Computed values

Mg occupying a Ni site at the coincidence-site-lattice Σ5 (310)[001] symmetric tilt boundary in fluorite NiSi2, site of lowest segregation energy, one solute atom per 0.92 nm²
functional: r2SCAN
shortest Mg–Ni interatomic distance involving the solute: 2.39 Å
shortest Mg–Si interatomic distance involving the solute: 2.47 Å
q_Bader of the Mg solute: 1.59 e
site volume of the Mg solute from Voronoi tessellation: 15.9 Å3